[HSE06] GaSn7Si6Ge10 [P1], two dopants in close proximity (remark: doubtful: it includes the strain energy of another functional's geometry): E(pair) − E(isolated defects) = 0.248 eV